crystal; symmetry; theory; centre of the filled Rh d states [eV]
Rh; Fm-3m; r2SCAN meta-GGA; -3.15